gaseous IrCl2(OH), name: dichloro(hydroxo)iridium; binary-encounter-Bethe (BEB) theory on Hartree-Fock orbitals with an ωB97M-V threshold (remark: not checked against measurements; Hartree-Fock's electronic state may differ from DFT's; a ground state's spin is unsure); electron-impact ionization rate constant (Maxwellian EEDF, T_e = 2 eV) 2.7e-16 m³/s; electron-impact ionization rate constant (Maxwellian EEDF, T_e = 3 eV) 2.3e-15 m³/s; electron-impact ionization rate constant (Maxwellian EEDF, T_e = 5 eV) 1.5e-14 m³/s; electron-impact ionization rate constant (Maxwellian EEDF, T_e = 10 eV) 8.4e-14 m³/s
GaMe3 adsorbed on chlorinated rutile TiO2(110), with 2.6 terminal Cl and 2.6 bridging Cl per nm², coverage 0.87 per nm², intact; rev-vdW-DF2//r2SCAN+rVV10 (remark: not checked against measurements; depends on the slab's thickness; at best metastable, as a reacted form is lower in r2SCAN+rVV10); adsorption energy, defined as E(adsorbate/surface) − E(surface) − E(free adsorbate) -0.71 eV
amorphous SiO2 with 4.1 OH per nm², reaction O-H* + MoF6 → O-MoF5* + HF at a full inhibitor layer of ethanol (bound by EtOH + OH* → C2H5O* + H2O; 3.4 per nm²), less one molecule per cell,, 1.45 nm² cell, gas at 10 Pa; transition-state theory on r2SCAN+rVV10 (remark: not checked against measurements; one patch of a glass that a learned potential made; the slab has a lower form; with estimated vibrations); Arrhenius activation energy of the reaction from the adsorbed state at 400 °C 0.43 eV; log10(A / s⁻¹) for the reaction from the adsorbed state at 400 °C 10.5; lg(k/s⁻¹) for the reaction starting from the adsorbed state, 400 °C 7.3; base-10 logarithm of the reverse rate coefficient in s⁻¹ at 400 °C 12.1; log10 of the reaction probability per surface collision at 400 °C -6.4
NH2/NH-terminated amorphous Si3N4 (4.3 NH2/nm², 4.3 NH/nm²), reaction [C11H19O2]* + Hf(NMe2)4 → NMe2* + [C11H19O2]Hf(NMe2)3 (Hf(NMe2)4 = tetrakis(dimethylamido)hafnium) at a full inhibitor layer of 2,2,6,6-tetramethyl-3,5-heptanedione (enol) (bound by Hthd + NH2* → C11H19O2* + NH3; 1.7 per nm²), 1.16 nm² cell, gas at 10 Pa; transition-state theory on r2SCAN+rVV10 (remark: not checked against measurements; from a constrained structure, not a true saddle; its edge-sharing tetrahedra may be unusually reactive; one patch of a glass that a learned potential made; the final products' energy is unknown; the slab has a lower form; with estimated vibrations); log10(r_net / s⁻¹) per site at 150 °C, competing reactions neglected -82.7; log10(r_net / s⁻¹) per site at 250 °C, competing reactions neglected -68.2; log10(r_net / s⁻¹) per site at 350 °C, competing reactions neglected -58.3
amorphous GaF3, reaction Ga* + 3 F* + Sn(acac)2(g) → Ga vacancy + GaF2(acac)(g) + SnF(acac)(g) at a top Ga atom (originally bonded to 5 F), 1.39 nm² cell; r2SCAN+rVV10 (remark: this method missed its lab check on which materials etch; one site of one small amorphous model); overall reaction energy per atom removed 1.78 eV
bare monoclinic HfO2(-111), O atom (bonded to H and C, and to Hf of the surface) of intact adsorbed acetic acid, coverage 0.76 per nm²; r2SCAN ΔSCF on r2SCAN+rVV10 geometries (remark: its lab check passed, but had no case like this; at best metastable, as a reacted form is lower); O 1s XPS binding energy referred to the vacuum level of the surface before adsorption and calibrated to a single measured peak 538.08 eV; O 1s relative binding energy (substrate line set to zero) 2.60 eV; O 1s core-level shift excluding final-state screening, relative to the same line of the substrate 1.40 eV; final-state component of the O 1s CLS (referenced to the substrate line) 1.20 eV
sigma-9 (221)[1-10] symmetric tilt grain boundary in bcc Mo containing W, one solute atom per 0.89 nm²; RPBE (remark: the same calculation in r2SCAN missed its lab check); segregation energy at the most stable site, relative to a substitutional site in bulk Mo (negative = favorable segregation) 0.00 eV
a rearranged form of bare β-Ga2O3(010), after adsorbing 5.1 HF per nm², 1.37 nm² cell; r2SCAN+rVV10 (remark: a rebuilt layer, which a real surface needn't reach); avg. Bader partial charge prior to modification, surface O binding 1 added H -1.26 e; mean net atomic charge (Bader) after modification, surface O with 1 added H neighbours -1.28 e; mean d(O–Ga) of intact back bonds, pre-modification, surface O receiving 1 added H 1.881 Å; ⟨d(O–Ga)⟩ of the intact back bonds after modification for surface O bonded to 1 of the added H atoms 1.902 Å
c-Si, substitutional nitrogen dopant paired with a substitutional gold dopant (N_Si–Au_Si), charge +1, spin 1/2, about C1 symmetry, nucleus: Si with 4 Si at 2.35 to 2.36 Å, 3.76 Å from the atom with the most spin; PBEsol on HSE06 geometries; atomic spin population (Voronoi partitioning) 0.032 electrons
zinc-blende ZnSe (F-43m), Mg on Zn's site, neutral; r2SCAN + T-matrix and Boltzmann transport (remark: this method missed its lab check); concentration of defects at which the phonon thermal conductivity at 300 K falls by 10% 1.2e+20 per cm³
gas-phase reaction Zr(NMe2)3(NEtMe) → ZrH(NMe2)3 + MeN=CHMe; PBE0-D3(BJ); imaginary frequency of the transition state (absolute value) 128 cm⁻¹; R_TS(C-H) for bond breaking 2.116 Å; R_TS(Zr-N) for bond breaking 2.499 Å; d_TS(Zr-H), forming bond 1.956 Å
hcp Ca, r2SCAN structure; r²SCAN; Fermi velocity averaged over the Fermi surface 5.12 ×10⁵ m/s